First-principles data

Q: What does DFT-LDA give for ordered WS1.2Se0.8 in No. 8 (biaxially strained by -0.8% in the (001) plane)?
A: The hole mass (harmonic mean over directions) is 0.749 m_e.

Q: What does GGA-PBEsol give for Ni2AsBr in No. 187 (under an applied pressure of 5 GPa)?
A: The density of states within about 0.2 eV of the Fermi level is 0.593 states/eV per atom and the mean Fermi velocity is 3.771 10⁵ m/s.